interstitial H near the interface of SiO2 on relaxed Si0.25Ge0.75(001), Si0.25Ge0.75 side of interface 1, 0.4 Å in, coordinated by 2 Si when charged +1 and by 1 Si when charged -1 by HSE06 hybrid DFT (remark: one site in one model; a metastable level; its rebonding leaves an atom further out short of a bond; this method missed its lab check) -> E(0/-1) − EV, with EV of Si0.25Ge0.75 0.26 eV, distance below the Si0.25Ge0.75 CBM of the Fermi level at which charge states 0 and -1 have equal formation energy 0.57 eV, trap energy ET − EV for the 0/-1 transition, with respect to the a-SiO2 valence band 4.62 eV, CTL (0/-1) depth below the a-SiO2 CBM 2.86 eV